DFT results

- MgNi5Ga4 (space group P4/mmm, tetragonal): DFT (r2SCAN) E_form -0.34 eV/atom
- Y7Ru2Te2 (space group Imm2, orthorhombic): DFT (r2SCAN) total spin moment (SOC included) 1.66 μB per formula unit
- Ti4Ta3Nb4 (space group C2/m, monoclinic): DFT (r2SCAN) Bader volume averaged over Ti sites 12.7 Å^3, Bader volume averaged over Ta sites 21.3 Å^3, Bader volume averaged over Nb sites 20.0 Å^3
- Hf3Pd4In2 (space group P-3m1, trigonal): DFT (r2SCAN) number of electrons in occupied 5d states per Hf atom 2.9, hafnium 5d band centre (filled states only, Fermi level at zero) -2.59 eV, number of electrons in occupied 4d states per Pd atom 9.2, palladium 4d band centre (filled states only, Fermi level at zero) -3.71 eV, number of electrons in occupied 5s states per In atom 1.1, indium 5s band centre (filled states only, Fermi level at zero) -6.54 eV